VW₂Si₆ in No. 71 | WC | density of states within about 0.2 eV of the Fermi energy 0.303 states/eV per atom
CoNiGe₂ in No. 26, (010)-oriented surface, 17.8 Å slab | GGA-PBEsol | work function Φ 4.5 eV
GaAs, slab model of the (101̄0) surface, t ≈ 10 Å, outermost As atoms replaced with N | GGA-PBE | ionisation energy 4.7 eV
Na₄TiO₄ in No. 2 | GGA-PBEsol | enthalpy of formation -2.1 eV atom⁻¹
In₃GaPAs₃ in No. 160, neutral antisite arsenic on the gallium sublattice, 32-atom supercell, elemental reference states | LDA (remark: doubtful: it includes the strain energy of another functional's geometry) | E_f 1.5 eV
YSc₂InN₄ in No. 119, (100)-oriented surface, 6.9 Å slab | GGA-PBEsol | ionisation energy 3.8 eV
CoNi₄AlSi₄ in No. 65 | BLYP | density of states within about 0.4 eV of the Fermi energy 0.367 states/eV per atom
CsRbCu₂O₄ in No. 38, (010)-oriented surface, 10.2 Å slab | GGA-PBEsol | average distance from each atom to its closest neighbor 2.061 Å | film thickness (nucleus to nucleus) 8.020 Å | closest atom–atom distance 1.822 Å
MgLaGa in P31m, neutral La-on-Ga antisite (next to 6 La and 3 Mg), 27-atom cell, from the pure elements | r²SCAN | E_f 3.3 eV
ordered InP₀.₅Sb₀.₅ in No. 156, (112̄0)-oriented surface, 4.4 Å slab | HSE06+D3(BJ) | EA 3.4 eV
ordered Hf₀.₆Zr₀.₄S₂ in No. 12, two-dimensional structure, 1 ML | rev-vdW-DF2 | ionisation energy 6.6 eV
bulk Janus 3R-MoSSe, two-dimensional structure, 1 ML | SCAN (remark: doubtful) | ionisation energy 6.2 eV
Al₇P₃Sb₄ in No. 5 | HSE06@PBE | computed E_gap 1.8 eV
MoS₂, two-dimensional structure | GGA-PBE | computed E_gap 1.7 eV
cubic BAs in F-43m, (110) surface, 15.3 Å film | GGA-PBEsol | ionisation energy 5.1 eV
2H-MoTe2 in P63/mmc, Br substituting for Te, 1 in 16 | rev-vdW-DF2 | lattice parameter a 3.516 Å | lattice constant c 14.10 Å | average distance from the dopant site to its 3 nearest neighbors 2.610 Å | change in average atomic volume -0.634 %
In in Im-3m, (110) surface, 10.8 Å film | GGA-PBE | density of states within about 0.2 eV of the Fermi energy 0.531 states/eV per atom
InAl₂P₂As in No. 156, oxygen dopant on a phosphorus site (next to 1 Al and 3 In), 1-in-8 replacement | GGA-PBEsol (remark: doubtful) | substitutional energy -1.7 eV
ScTiCN in No. 160 | PET-OMAD-S (machine-learned potential) | bulk modulus B 214 GPa
antifluorite Mg₂Ge in No. 225, neutral vacancy on the magnesium sublattice, 24-atom simulation cell, Ge-rich chemical potentials | r²SCAN (remark: doubtful) | E_f 1.4 eV
Sr₃SnHfTiO₉ in No. 38 | GGA-PBEsol | D_calc 6.395 g/cm^3 | average distance from each atom to its closest neighbor 2.121 Å | lattice parameter a 4.032 Å | b lattice parameter 5.674 Å | lattice constant c 17.07 Å | mean interatomic distance between titanium and its 6 nearest neighbouring atoms 1.963 Å
La₈SnPb₅ in No. 82 | MACE-MPA-0 (machine-learned potential) | volume per atom 34 Å³ per atom
In2PAs in R3m, (11-20) surface, 6.4 Å film | GGA-PBE | surface energy σ 0.5 J/m^2
ordered NiGe₀.₅Si₀.₅ in No. 4 | MACE-MPA-0 (machine-learned potential) | enthalpy of formation -0.3 eV atom⁻¹